Simulation summary

Compound	Symmetry	Case	Functional	Remark	Largest spin moment on one atom [μB]	experiment
yttrium orthoferrite	P6$_3$/mmc, no. 194	-	SCAN	not the ground state	4.135	-
ordered Rb$_{1.5}$K$_{0.5}$CrF$_6$	P$\bar{4}$m2, no. 115	-	DFT-r2SCAN	-	1.950	-
Sc2FeAlO6	C2/m	-	WC	doubtful	2.151	-
Fe$_6$TeSe$_5$	R3, no. 146	P = 2 GPa	DFT-r2SCAN	-	3.177	-
H$_4$FeO$_2$Cl$_2$	C2/m, no. 12	-	DFT-r2SCAN	-	3.637	-
rhombohedral BiFeO3	R3c	at 2.5 GPa	DFT-PBE	-	3.677	BiFeO3 (perovskite, R3c) at ambient pressure: ordered moment 3.7 μB (for Fe, neutron diffraction)
CoO₈Sr₄Ta	Cmmm	-	PBE+U	-	0.000	-
CsKCrF$_6$	P6$_3$mc, no. 186	-	DFT-r2SCAN	-	1.950	-
AuFeF$_4$	I4/mcm, no. 140	-	PBE+U	-	4.390	-
Ba2RuTaO6	Fm-3m	-	DFT-HSE06	-	0.639	-
Cu2NiCrF7	Imma	-	DFT-r2SCAN	-	2.920	-
CdMnTe$_2$	Cm, no. 8	-	PBEsol0	-	4.424	-
Li$_4$FeNi$_3$O$_8$	R$\bar{3}$m, no. 166	-	PBE+U	-	4.050	-
GdCo$_5$As$_2$P	Cmcm, no. 63	-	PBE+U	-	6.920	-
CeIr$_2$Ga$_2$	I4/mmm, no. 139	-	DFT (LDA)	-	0.333	-
MnTi$_2$P$_2$O$_{10}$	Fdd2, no. 43	-	PBE+U	-	4.690	-